DFT results

At the transition-state theory on ωB97M-V//r2SCAN+rVV10 level, the reaction [C6H4N3]* + MoO2Cl2 → Cl* + [C6H4N3]MoO2Cl at a full inhibitor layer of benzotriazole (bound by benzotriazole + OH* → C6H4N3* + H2O; 3.6 per nm²) on a-Al$_2$O$_3$ (7.2 OH/nm²) (1.11 nm² cell, gas at 10 Pa) (remark: not checked against measurements; from a constrained structure, not a true saddle; one patch of a glass that a learned potential made; the slab has a lower form; the top may be a constrained point on the way into the layer; with estimated vibrations) shows a log10 of the rate constant of the reaction from the adsorbed state in s⁻¹ (400 °C) of -1.9.